Computed values

With DD-RSH-CAM with spin-orbit coupling, we obtain for Ca2Mg3CdN4 [P3m1] a calculated excess of the least direct gap over the band gap by DD-RSH-CAM of 0.00 eV.
Calculations on SbAs3 [R3, #146] with AFQMC on cohesion (against r2SCAN+rVV10) yield a correction by AFQMC to the cohesive energy of -0.16 eV per atom.